{"compound": "SrIr2Si2", "space_group": "I4/mmm, no. 139", "system": "(1 0 0) face, film 16.4 angstroms in thickness", "method": "DFT-PBEsol", "electron work function [eV]": 4.08}
{"compound": "MgPt3O8", "space_group": "R-3m, no. 166", "system": "two-dimensional structure, 1L", "method": "MS0", "electron work function [eV]": 7.49}
{"compound": "TaOsSb", "system": "(110)-oriented film, ~13 Å thick, indexed on the ordered crystal's axes, outermost Sb replaced by Bi", "method": "BLYP", "electron work function [eV]": 3.64}
{"compound": "La2ScGe2", "space_group": "P4/mbm, no. 127", "system": "(1 0 0) face, film 7.5 angstroms in thickness", "method": "HISS+SOC", "electron work function [eV]": 2.46}
{"compound": "IrIn3", "space_group": "Cmcm, no. 63", "system": "(0 0 1) face, film 8.7 angstroms in thickness", "method": "r²SCAN+D3(BJ)-ATM", "electron work function [eV]": 3.99}
{"compound": "Ag6Cu", "space_group": "R-3, no. 148", "system": "(10-11) face, film 14.2 angstroms in thickness", "method": "r²SCAN+SOC", "electron work function [eV]": 4.13}
{"compound": "Sr2Ca6Ir", "space_group": "Fm-3m, no. 225", "system": "(1 1 1) face, film 19.5 angstroms in thickness", "method": "DFT-PBEsol", "electron work function [eV]": 2.75}
{"compound": "Y3Co", "space_group": "Pnma, no. 62", "system": "(1 0 0) face, film 6.9 angstroms in thickness", "method": "hybrid DFT (HSE06)", "electron work function [eV]": 2.50}
{"compound": "ScZrTiAl", "space_group": "P4/nmm, no. 129", "system": "(1 0 0) face, film 4.2 angstroms in thickness", "method": "MS1", "electron work function [eV]": 3.18}
{"compound": "CoCr2Se4", "space_group": "C2/m, no. 12", "system": "(0 0 1) face, film 10.9 angstroms in thickness", "method": "HISS", "remark": "doubtful: this k-mesh is coarse for a metal", "electron work function [eV]": 5.38}
{"compound": "VSn", "space_group": "P6/mmm", "system": "(10-11) surface, 7.6 Å film", "method": "DFT (LDA)", "electron work function [eV]": 4.66}
{"compound": "Mg4YCu2", "space_group": "R-3m", "system": "(10-11) surface, 4.1 Å film", "method": "DFT (r2SCAN)", "electron work function [eV]": 3.48}
{"compound": "Ir2CoPt", "space_group": "R3m, no. 160", "system": "(11-20) face, film 4.0 angstroms in thickness", "method": "HISS", "electron work function [eV]": 4.29}
{"compound": "Fe2PtPdNi2", "space_group": "P4/mmm", "system": "(101) surface, 10.2 Å film", "method": "HISS", "remark": "doubtful", "electron work function [eV]": 4.45}
{"compound": "Pt5Cu4", "space_group": "I4/mmm", "system": "(100) surface, 12.1 Å film", "method": "hybrid DFT (HSE06)", "electron work function [eV]": 5.00}
{"compound": "Sc6Ge2PTe3", "space_group": "C2/m, no. 12", "system": "(0 1 0) face, film 17.7 angstroms in thickness", "method": "hybrid DFT (HSE06)", "electron work function [eV]": 3.91}